- I1 O5 Pr1 in No. 15, (11-2) surface plane: r2SCAN surface formation energy 0.6 J/m2
- Ge1 N4 Sn1 Zn2 in No. 7: r2SCAN formation energy per atom -0.2 eV per atom
- Rb3As in P63/mmc, (10-10) surface: r2SCAN meta-GGA (r2SCAN) adsorption energy for *N 1.27 eV
- kyawthuite (bismuth antimonate): r2SCAN, at 0 K, by one route P_sp 0 μC cm⁻²
- titanium(IV) carbonate (Ti(CO3)2) in No. 205: DD-r2SCANH DD-r2SCANH minimum direct gap minus fundamental gap 0.00 eV
- In12 O28 V3 W1 in No. 44: r2SCAN shear modulus of elasticity 68 GPa, Young's modulus (Y) 179 GPa
- Ba2 Hf1 O4 in No. 139: HSE06 theoretical smallest valence-to-conduction band separation at the same k-point 5.05 eV, theoretical band gap with SOC 4.84 eV
- wurtzite-derived zinc titanium nitride, (110) surface plane: r2SCAN+rVV10 (remark: may be polar) surface formation energy 2.0 J/m2
- Al4 Ba6 La2 O15 in No. 9: r2SCAN ε(0) 23
- B2 Bi4 O9 in No. 14, (110) surface plane: r2SCAN+rVV10 surface formation energy 0.8 J/m2
- Ba1 Ir2 Ni1 in No. 160: r2SCAN bulk modulus 102 GPa
- silver metaborate (AgBO2) in No. 9, (130) surface plane: r2SCAN (remark: may be polar) surface formation energy 0.6 J/m2
- Bi3AsS3 in P21/m: r2SCAN net spin moment 0.0 μB per atom
- MnRuP in Pnma: r2SCAN volume per atom 13 A^3/atom
- Ga1 Ge1 Y1 in No. 194: r2SCAN formation energy per atom -0.7 eV per atom
- S2 Se1 Sn1 Tl2 in No. 12, (20-1) surface plane: r2SCAN surface formation energy 0.2 J/m2
- Al1 Ca1 La1 in No. 194: r2SCAN ρ_calc 3.77 g/cm^3, energy above the convex hull of competing phases -18 meV per atom, cohesive energy per atom 3.53 eV per atom, DOS at the Fermi level 0.19 per eV per atom
- Al1 Mo3 Nb3 Sn1 in No. 146, (10-10) surface plane: r2SCAN surface formation energy 2.5 J/m2
- CaCu in Pnma, no spin: r2SCAN+rVV10 ρ_calc 3.71 g/cm^3, cohesive energy per atom 3.26 eV per atom, DOS at the Fermi level 0.48 per eV per atom [expt.: CaCu (α, Pnma): density 3.52 g/cm³ (X-ray diffraction)]
- Hg1 K2 O2 in No. 139: HSE06 theoretical energy gap 3.4 eV
- FeCo6Al5 in Cmmm, (010) surface: r2SCAN work function Φ 4.8 eV
- Al3 Fe4 Si1 in No. 2: r2SCAN net spin moment 0.0 μB per atom
- Al2BiP in I-42d, interstitial Li: the study of a defect (r2SCAN+rVV10, against HSE06's band edges) defect formation energy at mid-gap under the most favorable growth conditions 0.44 eV, energy to form the interstitial from its elemental reservoir at a mid-gap Fermi level -0.40 eV
- Fe4 Ge8 Ho1 O28 Y3 in No. 1, B in an interstitial position (B_i): r2SCAN+U (remark: 4f moments left out) partial atomic volume of a single added B atom 27.1 Å³, ΔM_tot of the cell on adding one B atom 1 μ_B
- Ti6AuSb in Pm-3, (211) surface: r2SCAN work function Φ 3.7 eV
- cesium pentatitanate (Cs2Ti5O11) in No. 12: r2SCAN+U net spin moment 0.0 μB per atom
- O8 W3 in No. 65: r2SCAN volume per atom 11 A^3/atom
- As1 Sb3 Te3 in No. 166: r2SCAN+rVV10 net spin moment 0.0 μB per atom
- B19 WIr, (100) surface plane: RPBE (remark: on (100), next to Ir and W) dissociative adsorption barrier of gas-phase N2 (RPBE) 0.81 eV, activation barrier E_a for N2(ads) dissociation calculated with the RPBE functional 1.22 eV, RPBE transition-state energy for N2 dissociation 0.806 eV, E_ads(dissociated N2, adjacent fragments, RPBE) -1.43 eV
- Ag2CuSbS4 in I-42m, (112) surface: r2SCAN+rVV10 surface formation energy 0.5 J/m2
- Y16TaMo15O48 in P-1: HSE06 (remark: the magnetic order is undecided) maximum on-site magnetic moment 1.58 μ_B, magnetization 0.01 T, energy by which FM order is favored over the best competing order -99 meV per magnetic atom
- As2O5 in P212121: HSE06 theoretical energy gap 3.8 eV